Computed values

Formula	System	Method	ZPE [eV]
gaseous NbCl5(NHMe2)⁻	doublet, anion of: pentachloro(dimethylamine)niobium	ωB97X-D3(BJ)	2.796
gaseous SbCl3(thf)⁺	doublet, cation of: trichloro(tetrahydrofuran)antimony	ωB97X-D3(BJ)	3.359
gaseous V(SMe)4⁺	singlet, cation of: tetrakis(methanethiolato)vanadium	ωB97X-D3(BJ)	4.325
gaseous SePh2	name: diphenylselenium	ωB97X-D3(BJ)	5.001